{"compound": "Sr4SbP2", "space_group": "I-42d", "system": "Sb-site Ge (GeSb), 1-in-4 replacement", "method": "r2SCAN", "electronic density of states near the Fermi level (within about 0.4 eV) [states/eV per atom]": 0.699}
{"compound": "germanium ditelluride (GeTe2)", "space_group": "I-42d", "system": "(110) slab, 20.5-Å-thick slab", "method": "HSE06", "theoretical band gap [eV]": 0.53, "experimental value": "GeTe2 (amorphous): optical gap = 0.85 eV (film, as-deposited by vacuum evaporation, Tauc plot)"}